Computed values

At the GGA-PBEsol level, a W interstitial defect in boron nitride (BN) in F-43m (neutral charge state) (remark: from a small supercell, whose images affect the defect strongly) shows a distance between W and its nearest B neighbour of 1.90 Å, a W–B stretching force constant for the nearest B atom of 29.7 eV/Å², a d(W–B) for the 2nd–3rd nearest B atoms of 1.94 Å, a W–B stretching force constant for the 2nd to 3rd nearest B atoms of 23.4 eV/Å², a W–B distance (4th nearest B atom) of 1.97 Å and a k_stretch(W–B) for the 4th nearest B of 20.5 eV/Å².